Computed values

r²SCAN predicts that the (0001) facet of indium beta-alumina (InAl11O17) has a surface formation energy of 1.1 J m⁻².
r²SCAN predicts that AcHO (space group P4/nmm) has a magnetic moment per atom of 0.0 μ_B/atom.
strained cells' levels (r²SCAN, without spin-orbit coupling) predicts that Sb2Te3 (space group P-3m1, no. 164) (temperature: 600, bands: hse06, carriers: electrons, doping: 19) has a conduction-band deformation potential of 3.1 eV.
Boltzmann equation in r²SCAN gives ThRu2Os2As10P2 (space group C2/m, no. 12) (temperature: 300) a BTE-calculated mean phonon thermal conductivity κ_ph at 300 K using the r²SCAN functional of 5.49 W m⁻¹ K⁻¹, a lowest directional κ_L at 300 K (r2SCAN, phonon BTE) of 5.03 W m⁻¹ K⁻¹, a lattice thermal conductivity anisotropy ratio κ_max/κ_min at 300 K (BTE, r2SCAN) of 1.17, an average phonon broadening relative to mode frequency at 300 K from the BTE with the r2SCAN functional of 0.65 % and a wave-like tunneling fraction of the lattice thermal conductivity at 300 K from the Boltzmann transport equation with r2SCAN of 2.78 %.
r²SCAN predicts that thallium silver sulfide (TlAgS) (space group Pnma, no. 62) has a bulk modulus B_0 of 34 GPa.
r²SCAN predicts that yttrium cobalt nitride (YCoN) (space group P42/mmc, no. 131) has a theoretical band gap E_g of 0.0 eV.
Boltzmann equation in PET-MAD, on a structure that the potential relaxed and DFT didn't gives CdV2O6 (space group C2/m) (temperature: 300) an off-diagonal share of the lattice thermal conductivity at 300 K in an MLIP-based BTE calculation of 11.24 %, a four-phonon scattering rate normalized to the total rate for heat-carrying phonons at 300 K (BTE with MLP force constants) of 7.8 %, a Λ_50 at 300 K (phonon BTE, MLIP) of 4.7 nm, a κ_ph(300 K) along a from Boltzmann transport with a machine-learned force field of 2.86 W m⁻¹ K⁻¹, a BTE-calculated LTC along the b axis at 300 K using a machine-learning force field (MLFF) of 6.51 W m⁻¹ K⁻¹ and a phonon thermal conductivity along the c axis at 300 K from the BTE with an ML potential of 2.89 W m⁻¹ K⁻¹.
r²SCAN predicts that the (111) facet of thorium iridium boride (ThIr3B) (space group Pm-3m, no. 221) has a surface formation energy of 1.5 J m⁻².
PBEsol gives the (104) facet of osmium aluminum silicide (Os4AlSi3) (space group P4/mmm, no. 123) a surface formation energy of 2.3 J m⁻².
r²SCAN gives molybdenum ruthenium boride (MoRu3B8) (space group Pmm2, no. 25) an atomic volume of 9 Å³ per atom.
r²SCAN predicts that Al2Ti3Si2O13 (space group P31m, no. 157) has an atomic volume of 11 Å³ per atom.
HSEsol gives cadmium zinc phosphide (CdZnP4) (space group P41, no. 76) a theoretical minimum direct band gap of 2.20 eV, a theoretical electronic band gap E_g with SOC included of 2.07 eV, a theoretical density of 3.98 g/cm3 and an E_compound − E_competing phases of 14 meV/atom.
r²SCAN predicts that CrHf2Ge2TaN8 (space group P2221, no. 17) has a theoretical density of 8.84 g/cm3, an E_compound − E_competing phases of 74 meV/atom and a cohesive energy of 5.99 eV atom⁻¹.
r²SCAN gives Ge3SiO8 (space group Cmmm, no. 65) a magnetic moment per atom of 0.0 μ_B/atom.
r²SCAN gives the (10-12) facet of VWMo intermetallic (space group P3m1, no. 156) a surface formation energy of 3.4 J m⁻².
vdW-DF-cx gives bismuth indium telluride (Bi2In2Te5) (space group P-3m1, no. 164) a magnetic moment per atom of 0.0 μ_B/atom.